Calculated properties

A sheet of InTe (+1% biaxial strain in its plane) was studied in LDA, where its orientationally averaged effective hole mass (harmonic average) equals 3.192 m0, its strain energy equals 1.513 meV per atom and its average in-plane stress (tensile positive) equals 0.606 N/m.
monoclinic MnSe2O6 (P21/c, #14) (+3% strain applied along the [001] axis) was studied in LAK, where its orientationally averaged effective hole mass (harmonic average) equals 2.562 m0 and its largest local magnetic moment (spin contribution) equals 2.894 μB.
Within LDA, monoclinic cadmium manganese sulfide (CdMnS2) (Cm, #8) (-1.2% strain applied along the [100] axis) is found to have an orientationally averaged effective hole mass (harmonic average) of 0.827 m0, a largest local magnetic moment (spin contribution) of 4.399 μB, a strain energy of 0.500 meV per atom and an applied uniaxial stress (σ > 0 for tension) of -0.601 GPa.
Within PBE+D3, Al3PAsSb (P3m1) is found to have an orientationally averaged effective hole mass (harmonic average) of 0.249 m0.